Calculated properties

* HfZr2Se3Te3 (space group P3m1), S substituting for Te (site 3 of 3), 1 in 12: HSE12 average DOS within approximately ±0.4 eV of the Fermi level 0.091 states/eV per atom
* Fe4ZnGa (space group C2/m), (010) surface, 8.1 Å film: GGA-PBEsol magnetic moment 1.55 μB per atom